First-principles data

YAl3PN3 (space group Cm) by GGA-PBEsol => cell volume per atom 14.0 A^3/atom
ZrSnTe4 (space group P-3m1), Bi substituting for Sn, 1 in 4 by rVV10 => density of states within about 0.4 eV of the Fermi energy 0.522 states/eV per atom
rhombohedral antimony(III) selenide (space group #166), free-standing 2D crystal, 2 layers by r2SCAN+D3(BJ) => computed lowest direct bandgap 0.514 eV [experiment: bulk Sb2Se3 (phase not stated): smallest direct gap = 1.17 eV (polycrystal, stoichiometric)]
cubic CoCuAl (space group #216), Ag substitutional on Cu, 1 in 8 by GGA-PBEsol => total spin moment ms of the cell 6.085 μB, max. atomic spin moment ms 0.860 μB